Simulation summary

(V_O + F) near the interface of amorphous SiO2 with overlying monoclinic HfO2(001), 1.5 Å into the monoclinic HfO2 from interface 1; r²SCAN (remark: one site in one model; a metastable level in HSE06; the same calculation in HSE06 missed its lab check); transition level above valence band of monoclinic HfO2 (+1/0): 4.32 eV; transition level above valence band of monoclinic HfO2 (0/-1): 3.87 eV